DFT results

According to r2SCAN on HSE06 geometries, Mo substituting for In in cubic In2O3 (charge +1, spin 1, on the In site with 6 O at a mean 2.19 Å, about C2 symmetry, nucleus: In with 6 O at 2.11 to 2.24 Å, 3.85 Å from the atom with the most spin, mean of 2 alike) has a CQ(¹¹⁵In) of -134 MHz and a local spin population from Voronoi analysis of 0.001 electrons.